Calculated properties

Al (space group Fm-3m, No. 225), (111) cleavage through a layer of substitutional P on Al sites, 3.63 P per nm² or 1 per 4 primitive cells of the plane, neutral cell, cut between atomic planes 2.30 Å apart by PBEsol on rescaled r2SCAN geometries (remark: not checked against measurements) → change in rigid work of separation per P atom relative to the pure crystal -0.21 eV, critical stress σc for rigid cleavage, estimated at the r²SCAN peak-stress opening 11.4 GPa, peak traction change Δσ_max/σ_max,0 relative to the pure crystal (estimated at the r²SCAN peak opening) -6.1 %